First-principles data

Formula  Space group  Case  Functional  Result
hexagonal Hf4ZnSnO2  P-6m2, hexagonal  -  DFT-PBEsol  density 12.25 g/cm³; mean distance to the nearest neighbour 2.418 Å; lattice constant a 3.196 Å; lattice constant c 14.26 Å; mean distance from the O site to its 6 nearest neighbours 2.255 Å
tetragonal ordered Ba0.5Sr0.5F2  P4/mmm, tetragonal  (1,1) superlattice  DFT-r2SCAN  density 4.641 g/cm³; mean distance to the nearest neighbour 2.563 Å; lattice constant a 4.223 Å; lattice constant c 6.037 Å; mean distance from Sr to its 8 nearest neighbours 2.546 Å; mean distance from Ba to its 8 nearest neighbours 2.647 Å
Zn7SeS5Te  Cm  -  DFT-HSE06  density 4.539 g/cm³; mean distance to the nearest neighbour 2.378 Å; lattice constant a 28.14 Å; lattice constant b 3.940 Å; lattice constant c 5.549 Å; β of the conventional cell 101.4 °
trigonal VSiGe  P3212, trigonal  -  DFT-r2SCAN  density 6.248 g/cm³; mean distance to the nearest neighbour 2.527 Å; lattice constant a 4.655 Å; lattice constant c 6.444 Å; mean distance from Ge to its 10 nearest neighbours 2.626 Å; mean distance from Si to its 10 nearest neighbours 2.624 Å
tetragonal CuGa3Sb2Te2  P-4m2, tetragonal  -  DFT-r2SCAN  density 5.696 g/cm³; mean distance to the nearest neighbour 2.615 Å; lattice constant a 4.308 Å; lattice constant c 12.12 Å; mean distance from the Sb site to its 4 nearest neighbours 2.644 Å
hexagonal Sc4InN2S  P-6m2, hexagonal  -  DFT-r2SCAN  density 4.665 g/cm³; mean distance to the nearest neighbour 2.409 Å; lattice constant a 3.319 Å; lattice constant c 13.24 Å; mean distance from the N site to its 6 nearest neighbours 2.257 Å
orthorhombic CsRb2KI4  Cmmm, orthorhombic  -  DFT-r2SCAN  density 3.459 g/cm³; mean distance to the nearest neighbour 3.646 Å; lattice constant a 10.52 Å; lattice constant b 14.84 Å; lattice constant c 5.232 Å; mean distance from Rb to its 6 nearest neighbours 3.712 Å
WAg2  Immm  -  DFT-PBEsol  density 13.72 g/cm³; mean distance to the nearest neighbour 2.670 Å; lattice constant a 2.670 Å; lattice constant b 4.216 Å; lattice constant c 8.590 Å; mean distance from the Ag site to its 12 nearest neighbours 2.841 Å
tetragonal NbMo2Pt  P42/mmc, tetragonal  -  DFT-r2SCAN  density 12.42 g/cm³; mean distance to the nearest neighbour 2.594 Å; lattice constant a 5.031 Å; lattice constant c 5.071 Å; mean distance from the Nb site to its 14 nearest neighbours 2.930 Å
tetragonal CoNi2In3  P4/mmm, tetragonal  -  DFT-r2SCAN  density 9.482 g/cm³; mean distance to the nearest neighbour 2.698 Å; lattice constant a 3.147 Å; lattice constant c 9.210 Å; mean distance from the In site to its first shell of neighbours 2.787 Å
Ca2NbO4  I4/mmm  -  DFT-r2SCAN  density 4.174 g/cm³; mean distance to the nearest neighbour 2.060 Å; lattice constant a 3.970 Å; lattice constant c 11.97 Å; mean distance from the Ca site to its 9 nearest neighbours 2.674 Å
monoclinic RbKPdBr3Cl  Pm, monoclinic  -  DFT-HSE06  density 3.355 g/cm³; mean distance to the nearest neighbour 2.673 Å; lattice constant a 7.406 Å; lattice constant b 4.433 Å; lattice constant c 7.637 Å; β of the conventional cell 92.55 °
tetragonal Mg2SnSe4  I-42m, tetragonal  -  DFT-r2SCAN  density 3.955 g/cm³; mean distance to the nearest neighbour 2.553 Å; lattice constant a 6.061 Å; lattice constant c 11.05 Å; mean distance from the Sn site to its 4 nearest neighbours 2.541 Å
tetragonal ordered CaS0.2Te0.8  I-4m2, tetragonal  -  DFT-r2SCAN  density 3.194 g/cm³; mean distance to the nearest neighbour 2.966 Å; lattice constant a 5.301 Å; lattice constant c 27.49 Å; mean distance from the Ca site to its 4 nearest neighbours 3.012 Å
tetragonal In3BSb4  I-42m, tetragonal  -  DFT-r2SCAN  density 5.819 g/cm³; mean distance to the nearest neighbour 2.515 Å; lattice constant a 6.244 Å; lattice constant c 12.33 Å; mean distance from the B site to its 4 nearest neighbours 2.321 Å
PtAuBi3  P21/m  -  DFT-r2SCAN  density 12.95 g/cm³; mean distance to the nearest neighbour 2.819 Å; lattice constant a 7.808 Å; lattice constant b 4.104 Å; lattice constant c 8.195 Å; β of the conventional cell 95.90 °
monoclinic ordered Pt5In0.5Ga0.5  C2/m, monoclinic  -  DFT-r2SCAN  density 19.07 g/cm³; mean distance to the nearest neighbour 2.744 Å; lattice constant a 7.990 Å; lattice constant b 7.918 Å; lattice constant c 6.205 Å; β of the conventional cell 108.7 °
tetragonal WCu2  I4/mmm, tetragonal  -  DFT-r2SCAN  density 13.27 g/cm³; mean distance to the nearest neighbour 2.563 Å; lattice constant a 2.669 Å; lattice constant c 10.93 Å; mean distance from the W site to its 12 nearest neighbours 2.677 Å
tetragonal EuCa3Zn2  P4mm, tetragonal  -  DFT-PBEsol  density 3.840 g/cm³; mean distance to the nearest neighbour 3.127 Å; lattice constant a 3.660 Å; lattice constant c 13.01 Å; mean distance from the Eu site to its 13 nearest neighbours 3.575 Å
monoclinic AlInGaBSbAs3  Pm, monoclinic  -  DFT-r2SCAN  density 5.134 g/cm³; mean distance to the nearest neighbour 2.331 Å; lattice constant a 5.801 Å; lattice constant b 3.989 Å; lattice constant c 7.953 Å; β of the conventional cell 90.21 °
tetragonal InAl2P2Bi  I-4m2, tetragonal  -  DFT-r2SCAN  density 4.749 g/cm³; mean distance to the nearest neighbour 2.493 Å; lattice constant a 4.161 Å; lattice constant c 17.76 Å; mean distance from the Bi site to its 4 nearest neighbours 2.675 Å
monoclinic CdMgAsO4F  C2/c, monoclinic  -  DFT-r2SCAN  density 5.127 g/cm³; mean distance to the nearest neighbour 1.818 Å; lattice constant a 6.607 Å; lattice constant b 8.859 Å; lattice constant c 7.118 Å; β of the conventional cell 113.6 °
trigonal PdZn2  P-3m1, trigonal  -  DFT-r2SCAN  density 9.085 g/cm³; mean distance to the nearest neighbour 2.619 Å; lattice constant a 2.826 Å; lattice constant c 6.266 Å; mean distance from the Pd site to its 12 nearest neighbours 2.722 Å
rhombohedral CdGeN2  R3m, rhombohedral  -  r2SCAN+D3(BJ)  density 6.576 g/cm³; mean distance to the nearest neighbour 1.919 Å; lattice constant a 3.281 Å; lattice constant c 17.32 Å; mean distance from the Cd site to its 4 nearest neighbours 2.194 Å
trigonal Sc2Cu2GeSn  P3m1, trigonal  -  DFT-r2SCAN  density 6.385 g/cm³; mean distance to the nearest neighbour 2.611 Å; lattice constant a 4.259 Å; lattice constant c 6.761 Å; mean distance from the Sc site to its 14 nearest neighbours 3.056 Å
tetragonal ScSbTe  P4/nmm, tetragonal  -  DFT-r2SCAN  density 5.896 g/cm³; mean distance to the nearest neighbour 2.945 Å; lattice constant a 4.084 Å; lattice constant c 9.940 Å; mean distance from the Te site to its 5 nearest neighbours 2.904 Å
Al2Ge  P-3m1  -  r2SCAN+D3(BJ)  density 3.714 g/cm³; mean distance to the nearest neighbour 2.565 Å; lattice constant a 3.808 Å; lattice constant c 4.507 Å; mean distance from the Ge site to its 6 nearest neighbours 2.565 Å
hexagonal LiBaAs  P63/mmc, hexagonal  -  DFT-r2SCAN  density 4.447 g/cm³; mean distance to the nearest neighbour 2.934 Å; lattice constant a 4.621 Å; lattice constant c 8.852 Å; mean distance from the Ba site to its 12 nearest neighbours 3.466 Å
rhombohedral NaFe2IO6  R3, rhombohedral  -  DFT-HSE06  density 4.890 g/cm³; mean distance to the nearest neighbour 1.931 Å; lattice constant a 5.452 Å; lattice constant c 14.15 Å; mean distance from the Na site to its 6 nearest neighbours 2.461 Å
HfTi2  P-62m  -  DFT-r2SCAN  density 7.975 g/cm³; mean distance to the nearest neighbour 2.919 Å; lattice constant a 5.275 Å; lattice constant c 4.739 Å; mean distance from the Ti site to its 12 nearest neighbours 2.993 Å
tetragonal CoPdZn2N  P4/mmm, tetragonal  -  DFT-r2SCAN  density 8.518 g/cm³; mean distance to the nearest neighbour 2.077 Å; lattice constant a 4.141 Å; lattice constant c 3.525 Å; mean distance from the Zn site to its 2 nearest neighbours 2.071 Å
hexagonal Rh3Al5  P-6m2, hexagonal  -  DFT-r2SCAN  density 6.340 g/cm³; mean distance to the nearest neighbour 2.562 Å; lattice constant a 2.904 Å; lattice constant c 15.91 Å; mean distance from the Rh site to its 12 nearest neighbours 2.718 Å